Simulation summary

Compound, Symmetry, System, experimental value, Functional, Remark, Result
eta-Ta2N3, -, -, -, DFT (PBEsol), -, formation energy -1.22 eV per atom
Cu1 Ru3 Ta2 Ti2(11-20) surface, R3m, 8.7 Å thick film, -, r2SCAN meta-GGA, -, mean distance to the nearest neighbour 2.589 Å; distance between the film's outermost nuclei 6.753 Å; shortest distance between two atoms 2.471 Å
As1 Ca1 Cu1(10-10) surface, P-62m, 17.5 Å thick film, -, MACE-MPA-0 (machine-learned potential), -, surface energy 0.83 J/m²
As1 Au1 Te1(100) surface, C2/m, 17.7 Å thick film, -, r²SCAN+rVV10, -, work function 4.78 eV
Ag1 Sc1 Sr1 Te3, P21/m, "Cd dopant on an Ag site, substitution level 1/4", -, HSE06 hybrid DFT, -, substitution energy 0.74 eV
Ge3 O8 Ti1, P2/m, -, -, HSE06 hybrid DFT, -, calculated widest gap near the Fermi level 3.098 eV; calculated gap between filled and empty levels 3.098 eV
F1 Se1 Y1(11-20) surface, P63/mmc, 9.9 Å thick film, -, DFT (PBEsol), -, calculated band gap 2.13 eV
Cl2 O2 Os1, I4/mmm, "2D form, 2-layer stack", -, rVV10, "doubtful: the cells may be in different spin or electronic states, so their differences needn't come from the stated change", work function 7.15 eV
As4 Ga6 P1 Sb1, P1, -, -, HSE06 hybrid DFT, -, volume 23.6 Å³ per atom
Cr4 Te8 V1, P-3m1, "Bi dopant on a Te site (3-fold site), substitution level 1/16", -, HSE06 hybrid DFT, doubtful, net spin moment of the cell 28.8 μB
Mo2 Re2 S5 Te3, Pm, "Cl dopant on a S site (site 4 of 5), substitution level 1/10", -, r2SCAN meta-GGA, doubtful: it includes the strain energy of another functional's geometry, substitution energy 0.66 eV
Fe3 Ir1(100) surface, Pmmn, 6.0 Å thick film, -, MS-PBEl, doubtful, density of states within about 0.2 eV of the Fermi level 1.332 states/eV per atom
Fe2 Ir3(10-11) surface, R-3m, 4.6 Å thick film, -, r2SCAN meta-GGA, -, work function 4.93 eV
F2 O1 Pb2(100) surface, P42/nmc, 8.2 Å thick film, -, r²SCAN+rVV10, -, surface energy 0.49 J/m²
normal spinel Mg2SnO4, -, -, "longitudinal speed of sound 6.83 km/s (spinel, polycrystal), transverse speed of sound 3.91 km/s (spinel, polycrystal)", r2SCAN meta-GGA, -, longitudinal speed of sound in a polycrystal 7.291 km/s; transverse speed of sound in a polycrystal 3.900 km/s; elastic Debye temperature 579.2 K
Al3 As3 In1 Sb1, P1, -, -, r²SCAN+SOC, doubtful: it includes the strain energy of another functional's geometry, formation energy -0.46 eV per atom